Simulation summary

r2SCAN meta-GGA predicts that NbP (P-6m2) has a field gradient Vzz (Nb) of -2.01 ×10²¹ V/m², a field gradient's asymmetry (Nb) of 0.00, a quadrupole coupling size (Nb) of 15.5 MHz, a highest NQR line (Nb) of 2.59 MHz, a field gradient Vzz (P) of -0.67 ×10²¹ V/m² and a field gradient's asymmetry (P) of 0.00.